formula; space group; case; method; remark; result
rhombohedral GdCuO3; R-3c; -; SevenNet-0 (machine-learned potential); -; lowest optical-branch frequency at the BZ center (negative for an imaginary mode) -44.24 1/cm
hexagonal PuAu5; P6/mmm; -; HSE; -; calculated energy band gap 0.00 eV
C22H24Te4; P-1; -; r2SCAN+rVV10; doubtful; conduction-band effective mass 3.97 mₑ
InAlNSb; P3m1; -; r²SCAN; -; volume 20.2 Å³/atom
tetragonal ZnCoS2; P-4m2; -; r2SCAN+rVV10; -; total magnetic moment per atom 0.00 μ_B/atom
tetragonal ordered LuW0.5Mo0.5; P4mm; lattice parameters set to Sc2WMo values; WC; -; "density of states within about 0.2 eV of the Fermi energy 0.753 states/eV per atom; average Fermi velocity 3.841 10⁵ m/s"
tetragonal Rb2TeO2F4; I4/m; uniaxial strain ε = -0.75% along [100]; GGA-PBEsol; -; "reflectance R at λ = 589 nm 5.599 %; index of refraction n for 589 nm light 1.620; 589 nm extinction coefficient 0.000; index of refraction n for 193 nm light 1.516; 193 nm extinction coefficient 0.159"
CaBi2SnO6; R3; -; LDA; doubtful; hole effective mass (harmonic mean over directions) 8.422 mₑ
monoclinic Ga2Al6N4Sb3As; Cm; -; HSE; -; density of states within about 0.4 eV of the Fermi energy 0.142 states/eV per atom
tetragonal AgSn2Sb; P4/mmm; -; r²SCAN; -; calculated energy band gap 0.00 eV
orthorhombic SrInGaO4; Imma; lattice parameters set to BaInGaO4 values; HSE; -; calculated energy band gap 3.05 eV
B2 NiTi; Pm-3m; -; LDA; -; "density of states within about 0.2 eV of the Fermi energy 1.406 states/eV per atom; average Fermi velocity 3.387 10⁵ m/s"
rhombohedral YInTeSe; R3m; -; HSE; -; calculated energy band gap 0.50 eV
CdSc2HfO6; P-6m2; -; r²SCAN; -; ΔHf -3.01 eV atom⁻¹
hexagonal iron monosulfide; P-6m2; P = 6 GPa; GGA-PBEsol; not the ground state; total magnetic moment per atom 0.97 μ_B/atom
rhombohedral Ag2MnSeO6; R3; up-up-down magnetic order; r²SCAN; -; total magnetic moment per atom 0.10 μ_B/atom
trigonal InTe2; P-3m1; (10-10)-plane biaxial strain: +1%, cell clamped out of plane; EV93; -; "density of states within about 0.2 eV of the Fermi energy 0.625 states/eV per atom; average Fermi velocity 6.635 10⁵ m/s"
cubic PdAu; Fd-3m; -; GGA-PBEsol; -; volume 15.7 Å³/atom
TaWNiAl; F-43m; -; rMS-RPBEl; -; ΔHf -0.01 eV atom⁻¹
tetragonal ordered HfSi0.5Ge0.5O4; I-4m2; -; DSH; -; calculated direct band gap 8.175 eV
tetragonal Sc2TiIn; P4/mmm; lattice parameters set to Sc2ZrIn values; PBEsol+DMFT; -; "maximum dynamically screened moment of a d shell in the paramagnetic state 0.391 μ_B; maximum equal-time d-shell moment 1.739 μ_B; ratio of the quasiparticle effective mass to the band mass 1.158"
monoclinic MnFe3PtNi; Pm; -; LDA; -; calculated energy band gap 0.00 eV
hexagonal ReNi7; P-6m2; -; r²SCAN; -; density of states within about 0.2 eV of the Fermi energy 1.348 states/eV per atom
KCuF6; R-3; -; GGA-PBEsol; -; "second-order elastic constant C44 4.80 GPa; vL (polycrystal) 2.629 km s⁻¹; transverse acoustic velocity vT in polycrystalline form 1.249 km s⁻¹; Debye characteristic temperature from elastic data 174.2 K"